{"formula": "AlGa4NP4", "sg": "#1", "xc": "hybrid DFT (HSE06)", "average nearest-neighbor distance for gallium atoms [Å]": 2.092}
{"formula": "ordered InGa0.5Al0.5NP", "sg": "#6", "xc": "DFT (r2SCAN)", "average nearest-neighbor distance for gallium atoms [Å]": 2.021, "average nearest-neighbor distance for indium atoms [Å]": 2.226}
{"formula": "ordered InAl0.5Ga1.5NAs2", "sg": "#1", "xc": "DFT-PBEsol", "average nearest-neighbor distance for gallium atoms [Å]": 2.060}
{"formula": "ordered InAl1.5Ga0.5NAs2", "sg": "#1", "xc": "DFT-PBEsol", "average nearest-neighbor distance for gallium atoms [Å]": 2.184}